Simulation summary

(H5O2)2(SO4) (P-421c) by r²SCAN+rVV10 => band gap pressure coefficient 161 meV/GPa, calculated volumetric deformation potential of the energy gap -2.29 eV, bulk modulus −V(∂P/∂V) 14.2 GPa
β-Y2NCl3 by r2SCAN meta-GGA => band gap pressure coefficient -56.8 meV/GPa, calculated volumetric deformation potential of the energy gap 1.10 eV, calculated dE_g^dir/d ln V 0.60 eV, bulk modulus −V(∂P/∂V) 19.3 GPa
NH4AgMoS4 (I-4) by r²SCAN+rVV10 => band gap pressure coefficient -5.4 meV/GPa, calculated volumetric deformation potential of the energy gap 0.11 eV, calculated dE_g^dir/d ln V 0.10 eV, bulk modulus −V(∂P/∂V) 20.5 GPa
LiSrP3O9 (P-1) by r2SCAN meta-GGA => band gap pressure coefficient 70.3 meV/GPa, calculated volumetric deformation potential of the energy gap -3.08 eV, calculated dE_g^dir/d ln V -3.36 eV, bulk modulus −V(∂P/∂V) 43.7 GPa